DFT-PBEsol gives tetragonal InPdSi4Y2 [P4/mmm] a density of 5.869 g/cm^3, a mean NN distance of 2.876 Å, an a-axis length of 4.279 Å, a cell length c of 7.903 Å and a ⟨d_NN⟩ (Si site, 12-fold coordination) of 2.951 Å.